Simulation summary

[hybrid DFT (HSE06)] monoclinic HfO₂, Nb_Hf-Nᵢ complex (remark: Nb_Hf–N_i(-2) can rearrange into a lower defect; Nb_Hf–N_i can rearrange into a lower defect; N_i(-3) can rearrange into a lower defect; the host may rearrange around N_i(-3); N_i can rearrange into a lower defect): complex binding energy (Nb_Hf⁺ + Nᵢ³⁻ ⇌ (Nb_Hf-Nᵢ)²⁻, energy released on pairing) = 1.38 eV